Simulation summary

Within WC, In3AlP2As2 in Amm2 is found to have a theoretical lowest direct bandgap of 0.411 eV.